| formula | symmetry | theory | remark | total magnetic moment per atom [μB per atom] |
|---|---|---|---|---|
| monoclinic RbTlC4O4 | C2/m, No. 12 | r2SCAN meta-GGA | - | 0.00 |
| cubic OsHg3 | Pm-3m, No. 221 | r2SCAN meta-GGA | - | 0.00 |
| LiCaCl3 | C2/m | r2SCAN meta-GGA | - | 0.00 |
| tetragonal Sr2AtBrF2 | P4mm, No. 99 | r²SCAN+rVV10 | - | 0.00 |
| monoclinic Sr3Cu2(CN2)N2 | C2, No. 5 | r2SCAN meta-GGA | - | 0.00 |
| cubic boron nitride | Fm-3m, No. 225 | r2SCAN meta-GGA | - | 0.00 |
| AuBiPo2 | R-3m | r²SCAN+rVV10 | - | 0.00 |
| tetragonal Li2Al5Sn | P4/mmm, No. 123 | r2SCAN meta-GGA | - | 0.00 |
| hexagonal Ti2HgC | P63/mmc, No. 194 | r2SCAN meta-GGA | - | 0.00 |
| Zr3Al2C4 | R-3m | GGA-PBE | - | 0.00 |
| rhombohedral CaZr2TaP4 | R-3m, No. 166 | GGA-PBE | - | 0.00 |
| orthorhombic UMoCo2 | P2221, No. 17 | r2SCAN meta-GGA | the magnetic order is undecided | 0.00 |